Calculated properties

According to r2SCAN+D3(BJ), Hf2 S2 Se4 Sn1 (Cm) has a lattice constant a of 6.444 Å, a lattice constant b of 3.726 Å, a lattice constant c of 18.31 Å, a density of 6.464 g/cm³, a mean distance to the nearest neighbour of 2.621 Å and a mean distance from Hf to its 6 nearest neighbours of 2.633 Å.

According to SOGGA, the neutral point defect V_Ti in Ca1 Ga4 Ti2 (I4/mmm) (calculated in a cell of 28 atoms) has a density of states within about 0.4 eV of the Fermi level of 0.811 states/eV per atom.